With r2SCAN meta-GGA, we obtain for a Ga atom (bonded to 4 O; to 5 O without the defect; 2.16 Å from the defect) at an O vacancy holding one H (charge +1; as H on metal; the missing O was bonded to 3 Ga; nearest metals Ga at 1.8 Å, Ga at 1.9 Å, Ga at 2.2 Å, Ga at 3.6 Å and Ga at 3.8 Å) in non-crystalline In-Ga oxide of metal composition In:Ga = 1:5 (remark: not checked against measurements; a learned potential made the glass; without the cell's charged background, about 0.2 eV higher per unit of positive charge; with the core hole its sign may differ) an initial-state contribution to the Ga 1s binding energy shift from the average over Ga atoms in the defect-free film of 0.34 eV and a Ga 1s BE shift (initial state only, same atom, defective minus pristine) of 0.52 eV.
Calculations on a Ga atom (bonded to 4 O; to 5 O without the defect; 3.76 Å from the defect) at an O vacancy (charge +2; the missing O was bonded to 3 Ga; nearest metals Ga at 1.9 Å, Ga at 1.9 Å, Ga at 2.0 Å, Ga at 3.1 Å and Ga at 3.2 Å) in amorphous form of Ga2O3 with r2SCAN meta-GGA (remark: not checked against measurements; a learned potential made the glass; without the cell's charged background, about 0.2 eV higher per unit of positive charge; with the core hole its sign may differ) yield an initial-state contribution to the Ga 1s binding energy shift from the average over Ga atoms in the defect-free film of -0.01 eV and a Ga 1s BE shift (initial state only, same atom, defective minus pristine) of 0.12 eV.
Calculations on a Ga atom (bonded to 5 O; 3.52 Å from the defect) at an O vacancy holding one H (charge +1; as H on metal; the missing O was bonded to 2 Ga and 1 Zn; nearest metals Ga at 1.7 Å, Zn at 1.8 Å, Ga at 3.0 Å, Zn at 3.3 Å and Ga at 3.5 Å) in non-crystalline Ga-Zn oxide of metal composition Ga:Zn = 2:1 with r2SCAN meta-GGA (remark: not checked against measurements; a learned potential made the glass; without the cell's charged background, about 0.2 eV higher per unit of positive charge; with the core hole its sign may differ) yield an initial-state contribution to the Ga 1s binding energy shift from the average over Ga atoms in the defect-free film of -0.16 eV and a Ga 1s BE shift (initial state only, same atom, defective minus pristine) of -0.14 eV.
Calculations on a Ga atom (bonded to 5 O; 3.52 Å from the defect) at interstitial H (charge -1; as H on metal; nearest metals Ga at 1.7 Å, In at 1.9 Å, Ga at 3.1 Å, Ga at 3.2 Å and In at 3.2 Å) in non-crystalline In-Ga oxide of metal composition In:Ga = 1:2 with r2SCAN meta-GGA (remark: not checked against measurements; a learned potential made the glass; usually not the lowest form at this charge; includes a lasting rearrangement of the glass; without the cell's charged background, about 0.2 eV higher per unit of positive charge; with the core hole its sign may differ) yield an initial-state contribution to the Ga 1s binding energy shift from the average over Ga atoms in the defect-free film of -0.09 eV and a Ga 1s BE shift (initial state only, same atom, defective minus pristine) of -0.03 eV.